DFT results

Formula  Space group  System  Method  Remark  Result
GaAl₂PSb₂  No. 8  (010) slab, d_slab = 4.2 Å  DFT-r2SCAN  -  surface energy per unit area 0.55 J m⁻²
NiMoB  P4/nbm  -  DFT-r2SCAN  -  electronic density of states near the Fermi level (within about 0.4 eV) 0.712 states/eV per atom
CrCuAl  No. 129  substitutional Cd impurity at the Al site, substituted fraction x = 1/8  HISS  -  electronic density of states near the Fermi level (within about 0.4 eV) 0.206 states/eV per atom
Ge₃Si  No. 11  (100) slab, 13.7 Å thick hydrogen-passivated film  DFT-PBEsol  -  surface formation energy with respect to the bulk and H₂ molecules 0.302 J m⁻²
CoGa₂Al₆  No. 71  (001) slab, d_slab = 18.7 Å  DFT (LDA)  -  workfunction 4.52 eV
Fe₂CoNi  No. 160  -  r2SCAN+rVV10  doubtful: it includes the strain energy of another functional's geometry  formation enthalpy 0.04 eV/atom
cubic Pt₃Al  -  (311) slab, d_slab = 5.8 Å  DFT-HSE06  -  electronic density of states near the Fermi level (within about 0.2 eV) 0.465 states/eV per atom
ZrCuGa  No. 187  (11-20) slab, d_slab = 10.4 Å  HISS  -  electronic density of states near the Fermi level (within about 0.2 eV) 0.365 states/eV per atom